DFT results

clean (110) facet of W, reaction Hf(OiPr)4 → Hf(OiPr)3* + OiPr* (Hf(OiPr)4 = tetraisopropoxohafnium) at a full inhibitor layer of butanethiol (bound by BuSH → C4H9S* + ½ H2; 6.1 per nm²), 1.48 nm² cell; rev-vdW-DF2//r2SCAN+rVV10 (remark: not checked against measurements; a structure isn't fully relaxed; from a constrained structure, not a true saddle); ΔE<sub>TS</sub> (vs. separated reactants): 8.83 eV; barrier height measured from the adsorbed state: 9.47 eV; TS energy on the inhibited surface relative to that on the uninhibited surface, each at its best site: 11.73 eV
bare Ru(0001), reaction NiCp2 → C10H9Ni* + H* (by C-H scission; NiCp2 = bis(cyclopentadienyl)nickel) at a full inhibitor layer of aniline (bound by aniline → C6H6N* + ½ H2; 1.9 per nm²), less one molecule per cell,, 1.57 nm² cell; rev-vdW-DF2//r2SCAN+rVV10 (remark: not checked against measurements; a higher saddle may lie on the way); ΔE<sub>TS</sub> (vs. separated reactants): -2.89 eV; barrier height measured from the adsorbed state: 0.33 eV; TS energy on the inhibited surface relative to that on the uninhibited surface, each at its best site: 0.75 eV
clean (111) facet of Cu, reaction Ru(EtCp)(dmpd) → C14H19Ru* + H* (by C-H scission; Ru(EtCp)(dmpd) = (2,4-dimethylpentadienyl)(ethylcyclopentadienyl)ruthenium) at a full inhibitor layer of acetylacetone (enol) (bound by Hacac → C5H7O2* + ½ H2; 2.7 per nm²), less one molecule per cell,, 1.48 nm² cell; rev-vdW-DF2//r2SCAN+rVV10 (remark: not checked against measurements; the inhibitors move aside, over an unknown barrier); ΔE<sub>TS</sub> (vs. separated reactants): 0.78 eV; barrier height measured from the adsorbed state: 1.71 eV; TS energy on the inhibited surface relative to that on the uninhibited surface, each at its best site: 0.44 eV; adsorbed-product state energy with respect to the isolated reactants: -0.01 eV
clean (100)-oriented TiN surface, reaction [C6H6N]* + WCl5 → Cl* + [C6H6N]WCl4 at a full inhibitor layer of aniline (bound by aniline → C6H6N* + ½ H2; 4.5 per nm²), 1.78 nm² cell; optB88-vdW//r2SCAN+rVV10 (remark: not checked against measurements; from a constrained structure, not a true saddle; the top may be a constrained point on the way into the layer); ΔE<sub>TS</sub> (vs. separated reactants): 1.10 eV
a-HfO<sub>2</sub> (6.7 OH/nm²), reaction O-[C4H12NSi]* + MoCl5 → O-MoCl4* + [C4H12NSi]Cl at a full inhibitor layer of bis(dimethylamino)dimethylsilane (bound by SiMe2(NMe2)2 + H* → SiC4H12N* + C2H7N; 1.7 per nm²), less one molecule per cell,, 1.19 nm² cell; HSE06-D3(BJ)//r2SCAN+rVV10 (remark: not checked against measurements; one patch of a glass that a learned potential made); ΔE<sub>TS</sub> (vs. separated reactants): -0.31 eV; adsorbed-product state energy with respect to the isolated reactants: -1.07 eV; overall energy change of reaction from isolated reactants to isolated products: -0.97 eV
amorphous SiO2 with 4.1 OH per nm², reaction O-[C3H9Si]* + Si(OH)(OtBu)3 → O-Si(OtBu)3* + [C3H9Si]OH (Si(OH)(OtBu)3 = tris(tert-butoxy)(hydroxy)silane) at a full inhibitor layer of (dimethylamino)trimethylsilane (bound by SiMe3(NMe2) + H* → SiC3H9* + C2H7N; 2.8 per nm²), less one molecule per cell,, 1.45 nm² cell; ωB97M-V//r2SCAN+rVV10 (remark: not checked against measurements; a higher saddle may lie on the way; one patch of a glass that a learned potential made; the slab has a lower form); ΔE<sub>TS</sub> (vs. separated reactants): 2.18 eV; barrier height measured from the adsorbed state: 3.21 eV
clean (111) facet of Rh, reaction MoCl5 → MoCl4* + Cl* at a full inhibitor layer of butanethiol (bound by BuSH → C4H9S* + ½ H2; 7.0 per nm²), less one molecule per cell,, 0.99 nm² cell; optB88-vdW//r2SCAN+rVV10 (remark: not checked against measurements; an inhibitor lifts off the surface, over an unknown barrier; includes a rearrangement of the surface; its electronic state is in doubt; r2SCAN+rVV10's magnetism here may be an artefact; the inhibitors move aside, over an unknown barrier; the reference layer relaxed to a lower form; the top may be a constrained point on the way into the layer); ΔE<sub>TS</sub> (vs. separated reactants): 2.40 eV; TS energy on the inhibited surface relative to that on the uninhibited surface, each at its best site: 6.48 eV